AcAuSbH (P3m1) was studied in DFT (r2SCAN), where its conduction-band effective mass parallel to the ab plane equals 0.26 m₀ and its electron effective mass along the c axis equals 0.52 m₀.
Within r2SCAN+U, Sr3Cr2NbO9 (P-3m1) is found to have a conduction-band effective mass parallel to the ab plane of 8.2 m₀ and an electron effective mass along the c axis of 3.4 m₀.
Within DFT (r2SCAN), RbNaPtF6 (P312) is found to have a conduction-band effective mass parallel to the ab plane of 19 m₀ and an electron effective mass along the c axis of 14 m₀.
I₆KPu (R3̄, rhombohedral) was studied in r2SCAN+rVV10, where its conduction-band effective mass parallel to the ab plane equals 5.4 m₀ and its electron effective mass along the c axis equals 6.4 m₀.
Cs₃La₂PuSe₆ (C2/m, monoclinic) was studied in r2SCAN+rVV10, where its electron effective mass along the b axis equals 12 m₀.
Cs₄Ga₂Se₅ (P1̄, triclinic) was studied in r2SCAN+rVV10, where its electron effective mass along an axis tilted 17 degrees from [101̄] equals 0.67 m₀, its electron effective mass along an axis tilted 21 degrees from [11̄1] equals 1.3 m₀ and its electron effective mass along an axis tilted 12 degrees from [110] equals 1.6 m₀.
Within r2SCAN+rVV10, C36H30Br2MnO2P2 (P1) is found to have an effective mass of electrons at an angle of 11° to the crystallographic b axis of 8.3 m₀ and an effective electron mass at 13° to the a direction of 13 m₀.
O₈RbTe₂Y (C2/c, monoclinic) was studied in DFT (r2SCAN), where its electron effective mass along a direction 5° from the reciprocal axis c* equals 0.43 m₀, its effective electron mass at 5° to the a direction equals 0.58 m₀ and its electron effective mass along the b axis equals 0.64 m₀.
Within DFT (r2SCAN), As₂GeMg (I4̄2d, tetragonal) is found to have a conduction-band effective mass parallel to the ab plane of 0.13 m₀ and an electron effective mass along the c axis of 0.11 m₀.
O₄WZn (C2/c, monoclinic) was studied in r2SCAN+rVV10, where its effective mass m_n* for electrons 15° away from the c axis equals 1.9 m₀, its electron effective mass along the b axis equals 3.7 m₀ and its electron effective mass at 15° from the normal to the bc plane equals 4.6 m₀.
orthoenstatite MgO₃Si was studied in DFT (r2SCAN), where its conduction-band effective mass along a equals 0.41 m₀, its electron effective mass along the c axis equals 0.45 m₀ and its electron effective mass along the b axis equals 0.48 m₀.
AsF₃IK (P1̄, triclinic) was studied in DFT (r2SCAN), where its electron effective mass along an axis tilted 13 degrees from [111̄] equals 3.3 m₀, its electron effective mass at 27° from the normal to the bc plane equals 5.1 m₀ and its electron effective mass along an axis tilted 3 degrees from [011] equals 7.1 m₀.
Within DFT (r2SCAN), CaO₈P₂Sr₂ (R3̄m, rhombohedral) is found to have a conduction-band effective mass parallel to the ab plane of 0.51 m₀ and an electron effective mass along the c axis of 0.65 m₀.
Within DFT (r2SCAN), CsCuF₄ (I4/mcm, tetragonal) is found to have a conduction-band effective mass parallel to the ab plane of 19 m₀ and an electron effective mass along the c axis of 6.3 m₀.
AgF₁₀Sr₄ (R3̄m, rhombohedral) was studied in DFT (r2SCAN), where its conduction-band effective mass parallel to the ab plane equals 2.2 m₀.
Cs2TiO2S (Cmcm) was studied in DFT (r2SCAN), where its electron effective mass along the c axis equals 0.80 m₀, its electron effective mass along the b axis equals 1.7 m₀ and its conduction-band effective mass along a equals 1.7 m₀.
AgS₂Sc (P3m1, trigonal) was studied in DFT (r2SCAN), where its conduction-band effective mass parallel to the ab plane equals 0.94 m₀ and its electron effective mass along the c axis equals 1.2 m₀.
double perovskite CoLa₂O₆Pt was studied in r2SCAN+U, where its electron effective mass along the b axis equals 2.1 m₀, its effective electron mass at 22° to the a direction equals 2.4 m₀ and its electron effective mass along a direction 22° from the reciprocal axis c* equals 3.4 m₀.
Bi₄GeSe₇ (P3̄m1, trigonal) was studied in r2SCAN+rVV10, where its conduction-band effective mass parallel to the ab plane equals 0.14 m₀ and its electron effective mass along the c axis equals 0.91 m₀.
Br₂ClK₅O (Immm, orthorhombic) was studied in r2SCAN+rVV10, where its conduction-band effective mass along a equals 0.42 m₀, its electron effective mass along the b axis equals 0.44 m₀ and its electron effective mass along the c axis equals 0.48 m₀.
Within DFT (r2SCAN), ordered Cs₀.₂₅K₀.₂₅Na₀.₅Li₃SiO₄ (I4/m, tetragonal) is found to have a conduction-band effective mass parallel to the ab plane of 0.53 m₀ and an electron effective mass along the c axis of 0.59 m₀.
KSe₄Sn₂ (Cm, monoclinic) was studied in r2SCAN+rVV10, where its electron effective mass along a direction 2° from the reciprocal axis c* equals 0.57 m₀, its electron effective mass along the b axis equals 0.75 m₀ and its effective electron mass at 2° to the a direction equals 0.86 m₀.
Within r2SCAN+rVV10, CdCl₆Np (C2/m, monoclinic) is found to have an effective mass m_n* for electrons 5° away from the c axis of 16 m₀.
MnO₇SnSr₃ (I4mm, tetragonal) was studied in r2SCAN+U, where its conduction-band effective mass parallel to the ab plane equals 0.28 m₀.